Simulation summary

With DFT-r2SCAN, we obtain for TaTi7N4 (Imma) (middle pair) (remark: doubtful) a pair interaction energy E_int (negative values indicate attraction) of 0.060 eV. Calculations on hexagonal VIn7Se8 (vanadium indium selenide) (P-6m2, #187) (near configuration) with r²SCAN0 (remark: doubtful: it includes the strain energy of another functional's geometry) yield a pair interaction energy E_int (negative values indicate attraction) of 2.787 eV.